Calculated properties

harmonic transition-state theory on RPBE//rev-vdW-DF2 gives the reaction AlH(N(CH3)2)2* → Al(N(CH3)2)2* + H* on Al-terminated RuAl(100) a log10 of the forward rate constant in s⁻¹ at 200 °C of 2.1, a log10 of the forward rate constant in s⁻¹ at 300 °C of 4.1, a log10 of the forward rate constant in s⁻¹ at 400 °C of 5.6, a log10 of the reverse rate coefficient in s⁻¹ per surface site at 300 °C, for unit coverages of the reacting species of 10.9 and a log10 γ at 300 °C, γ = reaction probability per gas-surface collision of -0.1.
harmonic transition-state theory on optB88-vdW//rev-vdW-DF2 gives SiF* dissociation to F* and Si* on NiSi(111) with mixed Ni/Si termination (remark: the same calculation in rev-vdW-DF2 missed its lab check on barriers; the surface itself rearranges; only an estimate, as no saddle converged) a log10 of the forward rate constant in s⁻¹ at 200 °C of 2.9, a log10 of the forward rate constant in s⁻¹ at 300 °C of 4.6, a log10 of the forward rate constant in s⁻¹ at 400 °C of 5.8 and a log10 of the reverse rate coefficient in s⁻¹ per surface site at 300 °C, for unit coverages of the reacting species of 1.1.
ωB97M-V//ωB97X-D3(BJ) predicts that gaseous Mo(EtCp)(NO) (name: (ethylcyclopentadienyl)(nitrosyl)molybdenum) (remark: not checked against measurements; a ground state's spin is unsure; spin-contaminated) has an IE_v of 6.45 eV and an adiabatic ionization energy of 6.19 eV.
DLPNO-CCSD(T)/CBS//B3LYP-D4 plus ωB97M-V/SMD solvation with no outer waters gives the conversion of [Pd(H2O)4]²⁺ to dissolved [Pd(C2O4)(H2O)2] in water with uptake of one C2O4²⁻ and loss of 2 H2O (ligand, in any protonation state: oxalate) (remark: the same calculation in ωB97M-V/SMD missed its lab check; the method's mean absolute error on like measurements is 9.5 log units) a decadic logarithm of the complexation constant at 25 °C of 28.3.
r2SCAN-D4//ωB97X-D3(BJ) predicts that the bimolecular gas-phase abstraction step H + SiH2I2 → SiHI2 + H2 (remark: the same calculation in ωB97M-V missed its lab check on activation energies) has a ΔH‡(298 K) relative to separated reactants on the doublet surface of -15.1 kJ mol⁻¹.
DFT-HSE06 gives H_i–C_N in hexagonal boron nitride (C3v-symmetric defect of charge 0, computed at the measured unit-cell dimensions) a C-H bond distance at the defect site of 1.107 Å.
r2SCAN-D4//ωB97X-D3(BJ) gives the gas-phase dissociative electron attachment e⁻ + MoO2Cl2(SMe2) → MoO2Cl2⁻ + Me2S (remark: not checked against measurements) a thermochemical onset at 0 K of -1.82 eV.
DFT-r2SCAN predicts that Sb replacing Si at the Σ3 (112)[1-10] symmetrical tilt grain boundary in C1 CoSi2 (one segregated atom for every 1.04 nm² of boundary) (remark: not checked against measurements) has an energy of the solute at its most stable segregation site minus that on a substitutional site in bulk CoSi2 of -0.68 eV.
r2SCAN+rVV10 gives acetylacetone (enol) adsorbed on bare α-Al2O3(0001) (coverage 0.73 per nm², intact) (remark: at best metastable, as a reacted form is lower in r2SCAN+rVV10) a shortest bond from adsorbate O to surface Al of 1.92 Å, a largest O-H bond length change upon adsorption of -0.040 Å, a largest C-O bond length change upon adsorption of 0.035 Å and a largest C-C bond length change, adsorbed minus free molecule of -0.021 Å.
PBE0-D3(BJ)//ωB97X-D3(BJ) predicts that gaseous SiMe2(NHMe) (name: dimethyl(methylamido)silicon) (remark: not checked against measurements) has an IE_v of 6.62 eV, an adiabatic ionization energy of 5.57 eV, a VEA of 0.04 eV, an AEA of 0.61 eV and a vertical photodetachment energy of the anion of 1.35 eV.
r2SCAN-D4//ωB97X-D3(BJ) predicts that the reactant complex of the gas-phase reaction HfCp2Cl2 + HOSiH2OSiH2OH → Hf(OSiH2OSiH2OH)Cp2Cl + HCl (singlet; path: proton relay through the neighboring OH; second reactant: a molecular model of a pair of neighbouring silanols; surface modeled: silica) (remark: not checked against measurements) has a ΔH_298 with respect to the isolated reactants of -45.3 kJ mol⁻¹.
LAK predicts that BaGe (barium monogermanide) in Cmcm (r2SCAN-optimized geometry with lattice parameters c < a < b) has a ballistic conductance per unit area across the (001) plane of 0.107 ×10¹⁵ S/m², a ballistic conductance per unit area across the (100) plane of 0.0722 ×10¹⁵ S/m², a ballistic conductance per unit area across the (010) plane of 0.0390 ×10¹⁵ S/m², a ballistic conductance per unit area across the (110) plane of 0.0711 ×10¹⁵ S/m², a ballistic conductance per unit area across the (101) plane of 0.0956 ×10¹⁵ S/m² and a ballistic conductance per unit area across the (011) plane of 0.102 ×10¹⁵ S/m².